Simulation summary

HSE predicts that CoWN2 [P63mc] (remark: not the ground state) has a lowest zone-centre optic mode frequency (negative when imaginary) of 33.26 cm-1.
SevenNet-l3i5 (machine-learned potential) predicts that Ca2ZnNi2 [Immm] (+1.6% biaxial strain in the (100) plane, other dimensions held) (remark: without LO-TO splitting) has a highest Γ-point phonon frequency of 208 cm-1.
MACE-MPA-0 (machine-learned potential) predicts that B19 VPt (-0.8% [010] uniaxial strain) has a lowest zone-centre optic mode frequency (negative when imaginary) of 75.94 cm-1.
DFT-LDA gives Ca4 O8 Si1 Ti1 [Cmmm, no. 65] (remark: doubtful: it includes the strain energy of another functional's geometry) a ΔE_mix vs. I4/mmm Ca2SiO4 and I4/mmm Ca2TiO4 of -23.19 meV/atom.
PET-OMAD-S (machine-learned potential) gives B1 Y1 [R-3m, no. 166] (remark: without LO-TO splitting) a highest Γ-point phonon frequency of 654 cm-1.
SevenNet-l3i5 (machine-learned potential) predicts that Nb6Cr [C2/m] (-0.5% uniaxial strain along [100]) has a mean atomic volume of 18 Å³ per atom.
GGA-PBEsol gives Al1 As3 Ga4 Sb2 [R3m, no. 160] a heat of formation of -0.2 eV per atom.
rMS-RPBEl predicts that PbSi4C2Ge3 [Imm2] has a DOS within ~0.2 eV of E_F of 0.141 states/eV per atom.
HSE predicts that Y2CS [P63/mmc] has a heat of formation of -1.5 eV per atom.
MGGAC gives Cu3Au-type TiPt3 (-1% [111] uniaxial strain) a DOS within ~0.2 eV of E_F of 0.331 states/eV per atom and a mean magnitude of the group velocity on the Fermi surface of 2.855 10⁵ m/s.
r²SCAN predicts that Ag2 Au2 Ba2 Ge1 Sn3 [C2, no. 5] has a polycrystalline shear wave velocity of 1.829 km s⁻¹ and a Debye temperature (elastic) of 205.8 K.
GGA-PBEsol gives C3 Nb2 V1 [P-3m1, no. 164] a bulk modulus of 318 GPa.